DFT results

compound & symmetry & theory & avg. Bader vol. (Hg) [Å³] & avg. Bader vol. (Ga) [Å³] & avg. Bader vol. (I) [Å³] \\
\hline
triclinic Hg$_3$GaI & P1, No. 1 & r²SCAN+rVV10 & 27.9 & 18.6 & 38.2 \\